Crystal & Space group & System & Theory & Remark & Vacuum work function [eV] \\
\hline
RuPtNi$_2$Al$_4$ intermetallic & P4mm & (110) facet, 10.6 Å thick film & r²SCAN & - & 4.8 \\
HfNiSi2 & P4/nmm & (100) surface, 7.3 Å film & GGA-PBEsol & - & 4.3 \\
CaIr$_2$Sn$_2$ intermetallic & P4/nmm & (110) facet, 6.5 Å thick film & HSE & - & 3.8 \\
Sc$_2$Hf$_3$N$_4$ (scandium hafnium nitride) & P-3m1 & (10-11) facet, 5.4 Å thick film & GGA-PBEsol & - & 3.4 \\
Pt$_2$Ni$_5$ intermetallic & C2/m & (001) facet, 11.3 Å thick film & r²SCAN & - & 4.3 \\
Ti$_2$VC$_3$ (titanium vanadium carbide) & I4/mmm & (100) facet, 7.5 Å thick film & r²SCAN & - & 4.0 \\
RuCo$_3$ intermetallic & P-3m1 & (10-10) facet, 8.9 Å thick film & HSE & - & 4.5 \\
Y3IrO & Cmcm & (100) surface, 3.7 Å film & GGA-PBEsol & - & 2.9 \\
SrAgAl$_2$Si (strontium silver aluminum silicide) & Imm2 & (010) facet, 10.9 Å thick film & HSE12s & - & 3.6 \\
MgW$_4$Ir$_5$ intermetallic & P4/mmm & (110) facet, 5.9 Å thick film & r²SCAN & - & 4.8 \\
AgAuPdSn intermetallic & P3m1 & (11-20) facet, 7.7 Å thick film & r²SCAN & - & 4.4 \\
WVS4 & Pmma & sheet, layer count 1 & BEEF-vdW & - & 6.2 \\
(110) Ru$_3$GeSi$_2$ surface & P4/mmm & 4.2 Å thick film & r²SCAN & - & 4.7 \\
Pt$_7$AlGe$_2$ (platinum aluminum germanide) & I4/mmm & (100) facet, 7.9 Å thick film & HSE & - & 5.1 \\
ScRhAs (scandium rhodium arsenide) & P-62m & (10-10) facet, 22.7 Å thick film & r²SCAN+SOC & - & 3.5 \\
RbKPt$_2$O$_4$ (rubidium potassium platinum oxide) & Amm2 & (010) facet, 9.5 Å thick film & GGA-PBEsol & doubtful & 3.6 \\